Computed values

[r2SCAN] Sc3GeN (space group P4/mbm) (remark: metallic, and in good metals electrons carry most of the heat): bulk/shear modulus ratio = 1.65, longitudinal wave velocity = 7.00 km/s, shear wave velocity = 4.06 km/s, Debye velocity = 4.50 km/s, characteristic Debye temperature Θ = 526 K, minimum lattice thermal conductivity = 1.3 W/(m K)